Calculated properties

Calculations on RhAl3 [Pm-3m] (ε_[111] = -2%, uniaxial) with DFT (PBE) yield a density of states within about 0.2 eV of the Fermi level of 0.325 states/eV per atom, a mean Fermi velocity of 6.097 10⁵ m/s, an energy relative to the unstrained cell of 2.929 meV/atom and a uniaxial stress, positive in tension of -3.462 GPa.

With PBE+D3(BJ), we obtain for NbPtTe4 [P2/m] a density of states within about 0.2 eV of the Fermi level of 0.647 states/eV per atom.

Calculations on ZrTaNb2N4 [R-3m] (external pressure of 4 GPa) with PBE+rVV10L yield a density of states within about 0.2 eV of the Fermi level of 0.386 states/eV per atom.

Calculations on Pd2Ga [P-62m] with WC yield a density of states within about 0.2 eV of the Fermi level of 0.466 states/eV per atom.

With revPBE, we obtain for a sheet of NbSe2 a density of states within about 0.2 eV of the Fermi level of 0.922 states/eV per atom.

Calculations on CuSn4 [Ccce] (+3% biaxial strain in the (010) plane) with DFT (PBE) (remark: doubtful) yield a density of states within about 0.2 eV of the Fermi level of 0.502 states/eV per atom and an energy relative to the unstrained cell of 9.414 meV/atom.

Calculations on PbZn2PSb [P4mm] (external pressure of 1 GPa) with DFT-LDA yield a density of states within about 0.2 eV of the Fermi level of 0.386 states/eV per atom.

Calculations on yttrium nickel borocarbide [I4/mmm] (external pressure of 10 GPa) with DFT (PBE) yield a density of states within about 0.2 eV of the Fermi level of 0.471 states/eV per atom.

With DFT-LDA, we obtain for rock-salt silver(I) fluoride [Fm-3m] (remark: doubtful) a density of states within about 0.2 eV of the Fermi level of 0.237 states/eV per atom.

Calculations on cubic LaTiO3 [Pm-3m] with DFT-LDA yield a density of states within about 0.2 eV of the Fermi level of 0.397 states/eV per atom.

Calculations on KHgCl3 [Pm-3m] with DFT (PBE) (remark: doubtful) yield a density of states within about 0.2 eV of the Fermi level of 0.078 states/eV per atom.

With r²SCAN+rVV10, we obtain for InGaNAs [R3m] (applied [0001]–[1-100] shear of +2.25%) a density of states within about 0.2 eV of the Fermi level of 0.308 states/eV per atom.

With WC, we obtain for BaHg2As2 [I4/mmm] a density of states within about 0.2 eV of the Fermi level of 0.206 states/eV per atom.

Calculations on scandium nitride [Fm-3m] (uniaxially strained by +2% along [111], zero transverse strain) with DFT (PBE) yield a density of states within about 0.2 eV of the Fermi level of 0.025 states/eV per atom.

With DFT (PBEsol), we obtain for Fe4Ni [Fmmm] ((001) plane strained biaxially by +2%, remaining dimensions unchanged) a density of states within about 0.2 eV of the Fermi level of 1.086 states/eV per atom, a spin polarisation near the Fermi level of 0.49 %, a largest spin moment on one atom of 2.436 μB, an energy relative to the unstrained cell of 11.60 meV/atom and a mean in-plane stress, positive in tension of 8.086 GPa.

Calculations on AlB4As5 [R3m] with rev-vdW-DF2 yield a density of states within about 0.2 eV of the Fermi level of 0.061 states/eV per atom.

With AM05, we obtain for TiWN [Cm] (-2.25% biaxial strain in the (001) plane, other dimensions held) a density of states within about 0.2 eV of the Fermi level of 0.344 states/eV per atom, an energy relative to the unstrained cell of 26.62 meV/atom and a mean in-plane stress, positive in tension of -16.89 GPa.

Calculations on titanium disulfide [P-3m1] with DFT-LDA yield a density of states within about 0.2 eV of the Fermi level of 0.207 states/eV per atom and a mean Fermi velocity of 3.566 10⁵ m/s.

Calculations on MoNbS4 [P-6m2] (+2.4% equibiaxial strain in (0001)) with r²SCAN+D3(BJ)-ATM yield a density of states within about 0.2 eV of the Fermi level of 0.463 states/eV per atom, an energy relative to the unstrained cell of 17.53 meV/atom and a mean in-plane stress, positive in tension of 5.885 GPa.

With r2SCAN meta-GGA, we obtain for CaHg2P2 [I4/mmm] (on the lattice of CaHg2As2) a density of states within about 0.2 eV of the Fermi level of 0.417 states/eV per atom.

Calculations on a 2D sheet of niobium disulfide (ε_biax = +1.5% in plane) with GFN1-xTB (tight binding) yield a density of states within about 0.2 eV of the Fermi level of 1.520 states/eV per atom, an energy relative to the unstrained cell of 3.978 meV/atom and a mean in-plane stress, positive in tension of 1.202 N/m.

With rSCAN, we obtain for TiTaC2 [R-3m] a density of states within about 0.2 eV of the Fermi level of 0.279 states/eV per atom and a mean Fermi velocity of 7.216 10⁵ m/s.

With DFT (PBE), we obtain for TiVO4 [I-4m2] (at the lattice parameters of TiNbO4) a density of states within about 0.2 eV of the Fermi level of 0.621 states/eV per atom, a spin polarisation near the Fermi level of 99.48 % and a largest spin moment on one atom of 1.022 μB.

With DFT (PBE), we obtain for nickel phosphorus triselenide [C2/m] (at the lattice parameters of NiPS3) a density of states within about 0.2 eV of the Fermi level of 0.173 states/eV per atom and a largest spin moment on one atom of 0.911 μB.